Calculated properties

LAK on r2SCAN geometries gives an O atom (bonded to 1 In, 1 Ga and 1 Zn; 2.89 Å from the defect) at interstitial H (charge -1; as H on metal; nearest metals In at 1.9 Å, In at 2.1 Å, Ga at 3.1 Å, Ga at 3.1 Å and Zn at 3.4 Å) in low-density amorphous InGaZnO4 (5.24 g/cm³) (remark: such values missed their lab check; a learned potential made the glass; usually not the lowest form at this charge) a C_Q(¹⁷O) of 3.93 MHz. CCSD(T)//PBE0-D3(BJ) gives the gas-phase reaction SiCpMe3 → SiMe3 + Cp (remark: not checked against measurements) a bond-breaking enthalpy at 298 K of 320.8 kJ/mol. rev-vdW-DF2 gives an ordered monolayer of the carboxylic acid C12H24O3 (R-COOH → RCOO* + H*, R = 11-hydroxyundecyl, H* on a surface anion) on bare monoclinic HfO2(-111) (2.29 molecules per nm², 1 per cell) (remark: not checked against measurements) a monolayer formation energy per molecule from the uncoated substrate and the vapor (negative values favorable) of -3.36 eV and an energy change per unit area on reaction of the gas with the uncoated surface (negative if energy is released) of -7.7 eV/nm². r2SCAN + a Boltzmann size-effect model gives Ni2YSi2 in #139 ((111) top surface, current in that plane and perpendicular to [1-10], single crystal with fully diffuse surfaces) (remark: not checked against measurements; its bulk resistivity comes from a calculation that missed its lab check) a resistivity at 295 K for a film thickness of 5 nm of 20.1 uOhm cm, a resistivity at 295 K for a film thickness of 10 nm of 16.2 uOhm cm and a resistivity at 295 K for a film thickness of 20 nm of 14.3 uOhm cm. HSE06-D3(BJ)//r2SCAN+rVV10 gives the reaction O-H* + Mo(PhEt)2 → O-Mo(PhEt)(PhEt·H)* (Mo(PhEt)2 = bis(ethylbenzene)molybdenum) at a full inhibitor layer of bis(dimethylamino)dimethylsilane (bound by SiMe2(NMe2)2 + H* → SiC4H12N* + C2H7N; 1.8 per nm²), less one molecule per cell, on amorphous Al2O3 with 7.2 OH per nm² (1.11 nm² cell) (remark: not checked against measurements; an unconfirmed saddle; one patch of a glass that a learned potential made; the slab has a lower form) a TS energy relative to separated reactants of 0.50 eV and a ΔE_TS, inhibited minus uninhibited surface, each at its best site of 0.14 eV. RPBE on rescaled r2SCAN geometries gives the V_Si–N complex in IrSi (iridium monosilicide) in #62 (N next to 4 Ir, host Ir displaced off the lattice sites) (remark: not checked against measurements) an E_b of interstitial N to the vacancy (no ZPE, E_b > 0 for attraction) of 0.92 eV and a trapping energy of interstitial nitrogen at the vacancy (positive if trapping is favourable, including r2SCAN zero-point energy) of 0.94 eV. HSE06 hybrid DFT predicts that a C_As center in zinc-blende indium arsenide (remark: this method missed its lab check) has a maximum stable charge state, q_max of 0.00 e and a lower limit of the stable charge states of -1 e. CCSD(T)//ωB97X-D3(BJ) predicts that the gas-phase dissociative ionization e⁻ + Se(vinyl) → Se + C2H3⁺ + 2 e⁻ (remark: not checked against measurements) has a 0 K thermochemical threshold energy of 11.75 eV. RPBE ΔSCF on r2SCAN+rVV10 geometries predicts that a C atom (bonded to 2 H, O and C; one of 4 alike) of intact adsorbed Si(OEt)4 on bare Ir(111) slab (coverage 0.98 per nm²) (remark: its lab check passed, but had no case like this) has a C 1s core-electron binding energy (CEBE) from E_F on a scale anchored to one measured line of 286.06 eV. DFT (PBEsol) predicts that 4-atom Bi cluster on the Cu(111) surface (lowest form found, unreacted with the surface) (remark: the same calculation in r2SCAN+rVV10 missed its lab check; a larger cell may hold a lower, longer shape) has an energy per atom to break the cluster up completely into isolated adatoms on the surface of 0.32 eV, an adatom detachment energy (one atom, final state an isolated adatom) of 0.40 eV, a per-atom atomisation energy of the adsorbed cluster into gas-phase atoms, leaving the clean slab of 3.58 eV and an energy cost of dividing into two surface-bound clusters with 2 and 2 atoms of 0.60 eV. r2SCAN + Boltzmann transport with a constant mean free path gives B2 nickel monoaluminide in #221 (r2SCAN structure) (remark: this method missed its lab check) a n_H(295 K) from the magnitude of the mean Hall coefficient of 10.4 ×10²² cm⁻³ and a Hall mobility at 295 K normalized to a 1 nm mean free path of 0.824 cm²/Vs. r2SCAN-D4//ωB97X-D3(BJ) predicts that the gas-phase dissociative ionization e⁻ + AuMe(PH3) → Au(PH3)⁺ + CH3 + 2 e⁻ (remark: not checked against measurements) has a 0 K thermochemical threshold energy of 9.77 eV. r2SCAN on r2SCAN+rVV10 geometries gives a free-standing (010) film of 6 cation layers cut from monoclinic (P21/c) ZrO2 (with 4 H2O taken up on each face per 27 Å² cell) (remark: not checked against measurements) an energy with respect to the bulk monoclinic (P21/c) phase and isolated H2O at 0 K of -273.6 meV per cation. r2SCAN+rVV10 with HSE06 band edges predicts that a H_Sb center in zinc-blende aluminum antimonide (remark: a charge may not be stable; such peaks were too low in GaN) has a peak photon energy emitted if hole capture by the -1 charge state is radiative of 0.46 eV. ωB97M-V//ωB97X-D3(BJ) gives the gas-phase dissociative ionization e⁻ + AlHPh → AlH⁺ + Ph + 2 e⁻ (remark: not checked against measurements) a 0 K thermochemical threshold energy of 10.47 eV. harmonic transition-state theory on rev-vdW-DF2 predicts that the reaction C2H4* → 2 CH2* on Mo/N-terminated β-Mo2N(001) (remark: this method missed its lab check on barriers) has a log10 k_f(200 °C) in s⁻¹ of -2.8, a log10 k_f(300 °C) in s⁻¹ of 0.0, a log10 k_f(400 °C) in s⁻¹ of 2.1, a base-10 logarithm of the per-site reverse rate constant in s⁻¹ at 300 °C and unit coverages of -1.0 and a log10 of the reaction probability per incident gas molecule at 300 °C of -3.0. HSE06 on r2SCAN geometries predicts that an In atom (bonded to 6 O; 2.71 Å from the defect) at interstitial H (charge +1; as a hydroxyl; nearest metals In at 2.6 Å, In at 2.7 Å, In at 2.8 Å, Ga at 2.8 Å and In at 3.0 Å) in amorphous oxide with a metal composition of In:Ga:Zn = 3:1:1 (remark: such values missed their lab check, which had only other elements; a learned potential made the glass) has a C_Q(¹¹⁵In) of -90 MHz. r2SCAN+rVV10 predicts that the reaction Ru* + CO(g) → Ru(CO)* at the added Ru atom (originally bonded to 3 Ru) on Ru(0001) + adatom (1.57 nm² cell) (remark: not checked against measurements; its electronic state is in doubt) has a ΔE of ligand uptake of -1.97 eV. DFT-LDA gives monoclinic Hf0.5Zr0.5O2, space group P21/c, doped with magnesium (3.12% of cation sites) and containing 1.56% compensating oxygen vacancies (clamped to the polar phase's (001) plane at +3% biaxial strain, in its own lowest orientation, one quasi-random Zr16Hf15MgO63 cell) (remark: not checked against measurements) an orientationally averaged static dielectric constant, clamped cell of 18.5, a clamped out-of-plane static permittivity, with the long and twofold axes both in the film plane of 20.4, a mean electronic dielectric constant of 5.04, a smallest principal static relative permittivity, strain-clamped of 15.8, an intermediate principal value of the clamped static dielectric tensor of 19.3 and a largest principal static ε_r at constant strain of 20.5. PBE0-D3(BJ)//ωB97X-D3(BJ) predicts that the gas-phase dissociative ionization e⁻ + WF2Cl3 → WF2Cl2⁺ + Cl + 2 e⁻ (remark: not checked against measurements) has a 0 K thermochemical threshold energy of 11.56 eV. ωB97M-V without VV10//ωB97X-D3(BJ) gives gaseous RhF(CO)2 (name: dicarbonylfluororhodium) (remark: not checked against measurements) an electronic contribution to the mean static polarizability of 8.95 Å^3. r2SCAN+rVV10 gives one Pb atom on free-standing pristine monolayer 1T-TiS2 (at the transition state for passing through) a vertical distance from the sheet midplane of 1.17 Å, a Bader partial charge of lead of 0.75 e, a Pb magnetic moment (Hirshfeld) of 0.02 Bohr magnetons, a total spin moment of the cell of 0 Bohr magnetons, a distance of closest approach between Pb and S atoms of 2.57 Å and a distance of closest approach between Pb and Ti atoms of 2.68 Å. r2SCAN meta-GGA gives monoclinic Hf0.5Zr0.5O2, space group P21/c, doped with gadolinium (18.8% of cation sites) and containing 4.69% compensating oxygen vacancies (stress-free, one quasi-random Hf13Zr13Gd6O61 cell) (remark: not checked against measurements) a shortest cell edge in the pseudocubic setting of 5.217 Å, a middle pseudocubic lattice parameter of 5.239 Å and a longest cell edge in the pseudocubic setting of 5.361 Å. HSE06 on r2SCAN+rVV10 geometries gives rutile TiO2 with 2 La_Ti and 1 V_O per 8-f.u. cell (lowest arrangement found, (110) film clamped to the lattice of SnO2, space group P1) (remark: not checked against measurements; the rutile cell is probably only metastable; the rutile cell is partly reconstructed; for one orientation of the dopants) a calculated band gap of 4.48 eV. ωB97M-V//ωB97X-D3(BJ) gives gaseous Si(nPr)(OMe)3 (name: trimethoxy(propyl)silane) (remark: not checked against measurements) a vertical ionization energy of 9.94 eV and an adiabatic ionization potential of 8.93 eV. optB88-vdW//rev-vdW-DF2 predicts that the reaction cyclo[CCCCHCH]* → CCHCHCC* on Al/Ir-terminated IrAl(110) (remark: not checked against measurements) has a reaction energy relative to isolated adsorbed species, without coadsorbate interactions of -0.96 eV. RPBE at r2SCAN's lattice gives the Hf_Y-N_O complex in cubic yttria in #206 (charge +1, C1 symmetry, local vibrational mode: the only one, mainly a stretch of Hf-N) (remark: its lab check passed, but had no case like this; may lie within the host's longitudinal optical band) a ν_harm of 635 1/cm. DFT-LDA predicts that Lu,Ta-codoped polar orthorhombic HfO2 (Pca2₁) with 3.12% Lu and 3.12% Ta on the cation sites (stress-free, one quasi-random Hf30LuTaO64 cell) (remark: not checked against measurements) has an a-axis lattice parameter of 5.184 Å, a lattice parameter b of 4.979 Å and a lattice constant c of 5.000 Å. RPBE on r2SCAN+rVV10 geometries predicts that one Y atom on free-standing monolayer h-BN with a single N vacancy (remark: not checked against measurements; a lower path may be missing; assumes that the spin changes freely) has a through-layer migration barrier for an atom landing on the upper face, relative to its landing site of 3.14 eV and an E_a for penetration of the sheet from below, from the landing site of 3.14 eV. LAK on r2SCAN geometries gives an O atom (bonded to 1 In, 1 Ga and 1 Zn; 2.98 Å from the defect) at an O vacancy (charge +2; the missing O was bonded to 2 Ga and 1 Zn; nearest metals Zn at 2.2 Å, Ga at 2.3 Å, Ga at 2.6 Å, Zn at 3.3 Å and Zn at 3.5 Å) in amorphous oxide with a metal composition of In:Ga:Zn = 1:2:1 (remark: such values missed their lab check; a learned potential made the glass) a C_Q(¹⁷O) of -3.95 MHz. HSE06 + Boltzmann transport with a constant mean free path predicts that NiW2B2 in #71 (r2SCAN structure, axes a < b < c) (remark: the same calculation in r2SCAN missed its lab check) has a n_H(295 K) from the magnitude of the mean Hall coefficient of 6.54 ×10²² cm⁻³ and a Hall mobility at 295 K normalized to a 1 nm mean free path of 0.493 cm²/Vs. r2SCAN meta-GGA predicts that an O atom (bonded to 3 Zn at 1.89 to 1.92 Å) in amorphous In-Zn oxide (In:Zn = 1:3) (defect-free, quenched sample 1) (remark: such values missed their lab check; a learned potential made the glass) has a C_Q(¹⁷O) of 3.86 MHz and an asymmetry η_Q of the quadrupole coupling tensor of 0.67.